ordered Cs$_{0.5}$Na$_{2.5}$As (P3m1) / r2SCAN+rVV10 / net magnetization 0.00 Bohr magnetons per atom
La$_2$ZrO$_5$ (Pnma) / DFT-r2SCAN / mass density 5.95 g/cm³ / decomposition energy (negative if stable) 20 meV/atom / cohesive energy per atom 7.21 eV/atom
Ca$_3$Ir (Pnma), (011) surface / DFT-r2SCAN / surface energy γ 0.66 J m⁻²
lanthanum oxytelluride (I4/mmm), (103) surface / band alignment in G0W0 (on r2SCAN's bands) (remark: about 2.0 eV more on a face of like energy) / ionisation energy of the most stable surface (G₀W₀) 5.08 eV / E$_{vac}$ − E$_{CBM}$ (G_0W_0) 1.75 eV